{"compound": "BiCuO3", "space_group": "Pnma", "method": "r²SCAN", "energy separation between the two highest valence bands [eV]": 0.00}
{"compound": "C12H10Cl2HgN4", "space_group": "P-1", "method": "r²SCAN+rVV10", "energy separation between the two highest valence bands [eV]": 0.01}
{"compound": "K3NdSi2O7", "space_group": "P6_3/mcm", "method": "r²SCAN", "energy separation between the two highest valence bands [eV]": 0.00}
{"compound": "C14H18Cl2N2Pt", "space_group": "P2_1/c", "method": "r²SCAN+rVV10", "energy separation between the two highest valence bands [eV]": 0.00}